Calculated properties

## monoclinic ordered Cd0.125Zn0.875S0.75Te0.25 (space group Cm, no. 8), point defect Sb_{Te} (next to 1 Cd and 3 Zn), substituted fraction x = 1/4
DFT-HSE06 results
calculated widest gap near the Fermi level: 0.860 eV
calculated gap between filled and empty levels: 0.000 eV

## monoclinic Ge3AsP2 (space group C2/m, no. 12), point defect Sb_{Ge} (next to 1 Ge and 3 P), substituted fraction x = 1/18
HSE06+D3(BJ) results
calculated widest gap near the Fermi level: 0.599 eV
calculated gap between filled and empty levels: 0.000 eV

## CsP2H3O6 (space group P-1)
HLE17 results
calculated widest gap near the Fermi level: 7.035 eV
calculated gap between filled and empty levels: 7.035 eV

## tetragonal AcZnPO (space group P4/nmm, no. 129)
DFT-HSE06 results
calculated widest gap near the Fermi level: 1.302 eV
calculated gap between filled and empty levels: 1.302 eV

## Ni3Zn2O8 (space group C2/m), S substituting for O (next to 3 Ni), 6.25% S
DFT-HSE06 results
calculated widest gap near the Fermi level: 0.532 eV
calculated gap between filled and empty levels: 0.348 eV
net spin moment of the cell: 2 μB
largest spin moment on one atom: 0.778 μB

## triclinic MgS2O7 (space group P-1, no. 2), point defect Sb_{Mg} (site 1 of 2), Sb doping level: 16.7%
N12-SX results
calculated widest gap near the Fermi level: 3.228 eV
calculated gap between filled and empty levels: 2.261 eV
net spin moment of the cell: 1 μB
largest spin moment on one atom: 0.671 μB

## In2Ga2P3Sb (space group Pm), Se substituting for Sb, 1 in 4
DFT-HSE06 results
calculated widest gap near the Fermi level: 0.283 eV
calculated gap between filled and empty levels: 0.000 eV

## tetragonal CoGa2S4 (space group I-4, no. 82), point defect In_{Co}, In doping level: 20%
DFT-HSE06 results
remark: doubtful: the run may have ended in a false, metastable or unconverged electronic or spin state
calculated widest gap near the Fermi level: 2.111 eV
calculated gap between filled and empty levels: 0.625 eV
largest spin moment on one atom: 2.401 μB